1. monoclinic C2H5N4O3PZn (space group C2/c): r2SCAN+rVV10 computed E_gap 4.79 eV
2. orthorhombic NiSbO9P2 (space group Pnma): HSE06 computed E_gap 2.19 eV
3. monoclinic (NH4)2Pt(C2O4)2·2H2O (space group P21/c): r2SCAN+rVV10 computed E_gap 2.80 eV
4. orthorhombic MoWTa (space group Fmm2): r2SCAN computed E_gap 0.00 eV
5. monoclinic YRbSiO4 (space group P21/m): HSE06 computed E_gap 6.24 eV
6. tetragonal Ru2GdSiP (space group I4mm): HSE06 computed E_gap 0.00 eV
7. monoclinic Au5Cu2Sr4 (space group P2/m): r2SCAN computed E_gap 0.00 eV
8. tetragonal TaPtCuO6 (space group P42nm): r2SCAN+U computed E_gap 0.00 eV
9. monoclinic La6SiTe5 (space group C2/m): HSE06 computed E_gap 0.00 eV
10. GdScO3 (space group Pnma): HSE06 computed E_gap 6.19 eV
11. BiIn2IrO8 (space group Cmmm): HSE06 computed E_gap 1.92 eV
12. rhombohedral ordered MgTe0.5Se0.5 (space group R-3m): HSE06 computed E_gap 1.17 eV
13. hexagonal Ni6Si2P (space group P-62m): r2SCAN computed E_gap 0.00 eV
14. orthorhombic SnGaIrCa (space group Cmc21): HSE06 computed E_gap 0.00 eV
15. orthorhombic AlZnLa (space group Imma): r2SCAN computed E_gap 0.00 eV
16. MgFe2Al9 (space group P6/mmm): r2SCAN computed E_gap 0.00 eV